Compound & Symmetry & Case & Theory & Remark & Result \\
\hline
Mg$_{5}$S$_{3}$Se$_{2}$ & R3m & - & PBE & - & directional harmonic mean hole mass ⟨1/m$_{h}$*⟩⁻¹ 0.759 m_e \\
SrZn$_{2}$N$_{2}$ & P$\bar{3}$m1 & - & LDA & - & directional harmonic mean hole mass ⟨1/m$_{h}$*⟩⁻¹ 0.178 m_e \\
Sb$_{2}$STe$_{2}$ & - & 2D sheet & PBE & - & directional harmonic mean hole mass ⟨1/m$_{h}$*⟩⁻¹ 1.232 m_e \\
ZrGe2N4 & R3m & - & PBEsol & doubtful & directional harmonic mean hole mass ⟨1/m$_{h}$*⟩⁻¹ 1.006 m_e \\
vacancy-ordered double perovskite cesium zirconium iodide & - & - & PBE & doubtful & directional harmonic mean hole mass ⟨1/m$_{h}$*⟩⁻¹ 0.938 m_e \\
Rb$_{2}$PbGeO$_{4}$ & C2 & lattice parameters set to Cs$_{2}$PbGeO$_{4}$ values & PBEsol & doubtful & directional harmonic mean hole mass ⟨1/m$_{h}$*⟩⁻¹ 5.559 m_e \\
InGa$_{2}$AlS$_{6}$ & R3 & - & PBE & - & directional harmonic mean hole mass ⟨1/m$_{h}$*⟩⁻¹ 0.637 m_e \\
H$_{2}$ZnSO$_{5}$ & P$\bar{1}$ & (100) plane strained biaxially by -2.4% & PBEsol+D3(BJ) & doubtful: the differences between the cells may be largely numerical noise or rounding & directional harmonic mean hole mass ⟨1/m$_{h}$*⟩⁻¹ 2.304 m_e \\
orthorhombic SiS2 & Ibam & at 4 GPa & PBE+D3(BJ) & - & directional harmonic mean hole mass ⟨1/m$_{h}$*⟩⁻¹ 1.019 m_e \\
YScO$_{3}$ (yttrium scandate) & P3m1 & - & PBE & - & directional harmonic mean hole mass ⟨1/m$_{h}$*⟩⁻¹ 0.919 m_e \\
SnCdSe2 & - & sheet, +0.75% uniaxial strain along a shortest lattice vector & r2SCAN+D3(BJ) & - & directional harmonic mean hole mass ⟨1/m$_{h}$*⟩⁻¹ 0.680 m_e; ΔE vs. the undeformed cell 0.256 meV per atom; uniaxial stress as force per unit width (positive for tension) 0.224 N/m \\
BiSb3S6 & R3m & on the lattice of BiSb3Se6 & PBE+D3(BJ) & - & directional harmonic mean hole mass ⟨1/m$_{h}$*⟩⁻¹ 0.743 m_e \\
YScIn2N4 & Cm & +4.5% shear strain between [001] and [010] & optB88-vdW & doubtful & directional harmonic mean hole mass ⟨1/m$_{h}$*⟩⁻¹ 0.598 m_e \\
sillimanite (Al$_{2}$SiO$_{5}$) & - & - & PBEsol & - & directional harmonic mean hole mass ⟨1/m$_{h}$*⟩⁻¹ 2.411 m_e \\
ScAgS2 & R3m & - & PBEsol & - & directional harmonic mean hole mass ⟨1/m$_{h}$*⟩⁻¹ 0.423 m_e \\
HfTiZr$_{2}$S$_{8}$ & C222 & - & GFN1-xTB (tight binding) & doubtful & directional harmonic mean hole mass ⟨1/m$_{h}$*⟩⁻¹ 0.701 m_e \\